Calculations on the (11-20) surface of HfTi2C2N [P3m1] (4.7 Å film) with r2SCAN meta-GGA yield a specific surface energy of 3.72 J/m².